formula & space group & case & functional & E_vac − EF [eV] \\
\hline
tetragonal Hf5Si4 (101) & P4_12_12, tetragonal & - & DFT-r2SCAN & 4.5 \\
orthorhombic Sn3InY2 (151) & Cmmm, orthorhombic & - & DFT-r2SCAN & 3.7 \\
Ti7Al6 & R-3m & (11-20) surface & DFT-r2SCAN & 4.3 \\
Pt5Ge & C2/m & (021) surface & DFT-r2SCAN & 5.3 \\
Rb2HgAsBr6 & Fm-3m & (211) surface & r2SCAN+rVV10 & 4.7 \\
tetragonal CoNb4Si (201) & P4/mcc, tetragonal & no spin & DFT-r2SCAN & 4.0 \\
cubic ZnNi6La12 (111) & Im-3, cubic & no spin & DFT-r2SCAN & 2.9 \\
monoclinic Mo2W2V (201) & C2/m, monoclinic & - & DFT-r2SCAN & 3.8 \\
LaNb2Ge2 & I4/mmm & (105) surface & DFT-PBEsol & 3.4 \\
orthorhombic CuCo2Ge2 (211) & Pmma, orthorhombic & - & DFT-r2SCAN & 4.7 \\
tetragonal Ru2LaSi2 (105) & I4/mmm, tetragonal & - & DFT-PBEsol & 3.6 \\
tetragonal In2Au4Na (110) & I4/mcm, tetragonal & - & DFT-r2SCAN & 3.4 \\
Nb5AlSn2 & I4/mcm & (321) surface & DFT-r2SCAN & 4.3 \\
L12 Ni3Fe (111) & - & - & DFT-r2SCAN & 5.0 \\
tetragonal Ag2Pd5Ce (112) & I4/mmm, tetragonal & - & r2SCAN+rVV10 & 4.1 \\
tetragonal ThSbTe (001) & P4/nmm, tetragonal & - & r2SCAN+rVV10 & 3.9 \\